Computed values

At the revPBE level, MoNbN2 in P-6m2 (-0.8% uniaxial strain along [0001]) shows an electronic DOS in a window of about ±0.2 eV centered on the Fermi energy of 0.460 states/eV per atom and an average vF of 3.933 10⁵ m/s. At the DFT (PBEsol) level, VAlS3 in R32 shows an electronic DOS in a window of about ±0.2 eV centered on the Fermi energy of 0.518 states/eV per atom and a spin polarization near EF of 99.16 %. At the DFT (PBEsol) level, TaWMoN3 in P3m1 (+1% biaxial strain in the (0001) plane) shows an electronic DOS in a window of about ±0.2 eV centered on the Fermi energy of 0.491 states/eV per atom. At the DFT (PBE) level, TiVO4 in I-4m2 shows an electronic DOS in a window of about ±0.2 eV centered on the Fermi energy of 0.546 states/eV per atom, a spin polarization near EF of 95.31 %, a largest on-site spin moment of 0.793 μ_B and a ΔE relative to Cm of 30.33 meV per atom. According to DFT (r2SCAN), Fe6PtGe in P4/mmm (uniaxial strain ε = -2.4% along [001]) has an electronic DOS in a window of about ±0.2 eV centered on the Fermi energy of 0.747 states/eV per atom, a spin polarization near EF of -58.81 % and a largest on-site spin moment of 2.941 μ_B. According to DFT (r2SCAN), PrN in Fm-3m (ε_biax = +1% in the (001) plane, all other strains zero) has an electronic DOS in a window of about ±0.2 eV centered on the Fermi energy of 3.422 states/eV per atom, an average vF of 0.452 10⁵ m/s, a spin polarization near EF of 97.51 %, a largest on-site spin moment of 1.796 μ_B, an E_strained − E_unstrained of 14.29 meV per atom and an average of the two in-plane principal stresses (tension taken as positive) of 6.229 GPa. According to DFT (PBEsol), Cu in Fm-3m (-1% biaxial strain in the (001) plane) (remark: doubtful: the differences between the cells may be largely numerical noise or rounding) has an electronic DOS in a window of about ±0.2 eV centered on the Fermi energy of 0.298 states/eV per atom. According to rev-vdW-DF2, NbMoSSe3 in P3m1 has an electronic DOS in a window of about ±0.2 eV centered on the Fermi energy of 0.460 states/eV per atom.